Computed values

Task: estimate the r2SCAN+rVV10 result for orthorhombic C12H8N2O4Zn in No. 43.
Answer: minimum hydrogen–carbon bond distance d_min 1.08 Å, minimum carbon–oxygen bond distance d_min 1.25 Å, minimum nitrogen–carbon bond distance d_min 1.34 Å, nearest-neighbour C–C distance 1.39 Å and minimum zinc–oxygen bond distance d_min 2.01 Å

Q: What does DFT-r2SCAN give for tetragonal Y4RuAg3 in No. 123?
A: The minimum yttrium–ruthenium bond distance d_min is 2.98 Å and the minimum yttrium–silver bond distance d_min is 3.11 Å.

Q: What does DFT-r2SCAN give for cubic Y6Mg23Ga in No. 225?
A: The minimum yttrium–gallium bond distance d_min is 2.89 Å and the nearest-neighbour Mg–Mg distance is 2.92 Å.

Task: estimate the DFT-r2SCAN result for orthorhombic Ca3Ni2 in No. 65.
Answer: nearest-neighbour Ni–Ni distance 2.29 Å and minimum calcium–nickel bond distance d_min 2.89 Å

Task: estimate the r2SCAN+rVV10 result for tetragonal CuHgMnSnSe4 in No. 82.
Answer: minimum copper–selenium bond distance d_min 2.40 Å, minimum manganese–selenium bond distance d_min 2.51 Å, minimum mercury–selenium bond distance d_min 2.68 Å and minimum tin–selenium bond distance d_min 2.72 Å

Q: What does DFT-r2SCAN give for orthorhombic Cu2C2N3H2Cl2 in No. 74?
A: The minimum carbon–hydrogen bond distance d_min is 1.08 Å, the minimum carbon–nitrogen bond distance d_min is 1.32 Å, the minimum copper–nitrogen bond distance d_min is 1.92 Å and the minimum copper–chlorine bond distance d_min is 2.23 Å.

Q: What does DFT-r2SCAN give for monoclinic ZnP4 in No. 14?
A: The nearest-neighbour P–P distance is 2.18 Å and the minimum zinc–phosphorus bond distance d_min is 2.47 Å.

Q: What does DFT-r2SCAN give for Na4Cd3MoO8 in R-3m?
A: The minimum molybdenum–oxygen bond distance d_min is 1.95 Å, the minimum cadmium–oxygen bond distance d_min is 2.20 Å and the minimum sodium–oxygen bond distance d_min is 2.33 Å.

Task: estimate the r2SCAN+rVV10 result for monoclinic NiP2Se6 in No. 5.
Answer: nearest-neighbour P–P distance 2.17 Å, minimum phosphorus–selenium bond distance d_min 2.20 Å and minimum nickel–selenium bond distance d_min 2.42 Å

Q: What does DFT-r2SCAN give for monoclinic Ag2As2O7 in No. 15?
A: The minimum arsenic–oxygen bond distance d_min is 1.66 Å and the minimum silver–oxygen bond distance d_min is 2.08 Å.

Task: estimate the r2SCAN+U result for BaCo(PO4)F in P212121.
Answer: minimum phosphorus–oxygen bond distance d_min 1.53 Å, minimum cobalt–oxygen bond distance d_min 2.00 Å, minimum cobalt–fluorine bond distance d_min 2.02 Å and minimum barium–fluorine bond distance d_min 2.64 Å

Task: estimate the DFT-r2SCAN result for La2CuZn in P4/mmm.
Answer: minimum lanthanum–copper bond distance d_min 3.21 Å and minimum lanthanum–zinc bond distance d_min 3.21 Å

Task: estimate the DFT-r2SCAN result for rhombohedral Na4NpTa3N8 in No. 166.
Answer: minimum tantalum–nitrogen bond distance d_min 2.11 Å, minimum neptunium–nitrogen bond distance d_min 2.19 Å and minimum sodium–nitrogen bond distance d_min 2.49 Å

Q: What does DFT-r2SCAN give for orthorhombic Ta5Nb6Rh in No. 65?
A: The minimum niobium–rhodium bond distance d_min is 2.81 Å and the minimum tantalum–niobium bond distance d_min is 2.82 Å.

Task: estimate the DFT-r2SCAN result for TlCoNbSe3 in P21/m.
Answer: minimum cobalt–selenium bond distance d_min 2.37 Å, minimum niobium–selenium bond distance d_min 2.54 Å and minimum thallium–selenium bond distance d_min 3.14 Å

Q: What does DFT-r2SCAN give for monoclinic NaClO2 in No. 15?
A: The minimum chlorine–oxygen bond distance d_min is 1.57 Å and the minimum sodium–oxygen bond distance d_min is 2.39 Å.

Q: What does r2SCAN+rVV10 give for rhombohedral RbKBr2 in No. 166?
A: The minimum potassium–bromine bond distance d_min is 3.29 Å and the minimum rubidium–bromine bond distance d_min is 3.41 Å.

Task: estimate the DFT-r2SCAN result for monoclinic La3Pt4Al2 in No. 12.
Answer: minimum platinum–aluminum bond distance d_min 2.52 Å and minimum lanthanum–platinum bond distance d_min 2.97 Å

Q: What does DFT-r2SCAN give for orthorhombic La2PtAuZn4 in No. 38?
A: The nearest-neighbour Zn–Zn distance is 2.60 Å, the minimum platinum–zinc bond distance d_min is 2.72 Å, the minimum gold–zinc bond distance d_min is 2.75 Å, the minimum lanthanum–platinum bond distance d_min is 2.89 Å and the minimum lanthanum–gold bond distance d_min is 2.96 Å.

Q: What does DFT-r2SCAN give for Y3RuIn in Fmmm?
A: The nearest-neighbour In–In distance is 2.73 Å and the minimum yttrium–ruthenium bond distance d_min is 2.84 Å.

Q: What does DFT-r2SCAN give for TaSb3O8 in Pc?
A: The minimum tantalum–oxygen bond distance d_min is 1.91 Å and the minimum antimony–oxygen bond distance d_min is 1.94 Å.

Q: What does DFT-r2SCAN give for orthorhombic MgCoIn2 in No. 63?
A: The minimum cobalt–indium bond distance d_min is 2.64 Å and the minimum magnesium–cobalt bond distance d_min is 2.74 Å.

Task: estimate the DFT-r2SCAN result for orthorhombic ScMg5Ag6 in No. 71.
Answer: minimum magnesium–silver bond distance d_min 2.86 Å and minimum scandium–silver bond distance d_min 2.89 Å

Task: estimate the DFT-r2SCAN result for monoclinic AgCu2F6 in No. 14.
Answer: minimum copper–fluorine bond distance d_min 1.89 Å and minimum silver–fluorine bond distance d_min 2.09 Å

Task: estimate the r2SCAN+rVV10 result for C12H14AgF6N6P in C2/c.
Answer: minimum carbon–hydrogen bond distance d_min 1.08 Å, minimum carbon–nitrogen bond distance d_min 1.33 Å, minimum phosphorus–fluorine bond distance d_min 1.61 Å and minimum silver–nitrogen bond distance d_min 2.11 Å

Q: What does r2SCAN+rVV10 give for PbCeBr6 in R-3?
A: The minimum cerium–bromine bond distance d_min is 2.79 Å and the minimum lead–bromine bond distance d_min is 3.01 Å.

Task: estimate the r2SCAN+U result for K2FeP2O6 in C2/m.
Answer: minimum phosphorus–oxygen bond distance d_min 1.52 Å, minimum iron–oxygen bond distance d_min 2.12 Å and minimum potassium–oxygen bond distance d_min 2.78 Å

Task: estimate the DFT-r2SCAN result for monoclinic LiCmP4O12 in No. 15.
Answer: minimum phosphorus–oxygen bond distance d_min 1.49 Å, minimum lithium–oxygen bond distance d_min 1.95 Å and Cm–O nearest-neighbor distance 2.37 Å

Task: estimate the DFT-r2SCAN result for trigonal AgCrPuO6 in No. 163.
Answer: minimum chromium–oxygen bond distance d_min 1.92 Å, minimum plutonium–oxygen bond distance d_min 2.02 Å and minimum silver–oxygen bond distance d_min 2.33 Å

Q: What does r2SCAN+U give for Pu2O(PO4)2 in C2221?
A: The minimum phosphorus–oxygen bond distance d_min is 1.51 Å and the minimum plutonium–oxygen bond distance d_min is 2.07 Å.

Q: What does DFT-r2SCAN give for TiAuIn2 in P4/mmm?
A: The minimum gold–indium bond distance d_min is 2.98 Å and the minimum titanium–indium bond distance d_min is 2.98 Å.

Q: What does DFT-r2SCAN give for cubic Nb6RuPt in No. 200?
A: The nearest-neighbour Nb–Nb distance is 2.56 Å, the minimum niobium–ruthenium bond distance d_min is 2.88 Å and the minimum niobium–platinum bond distance d_min is 2.89 Å.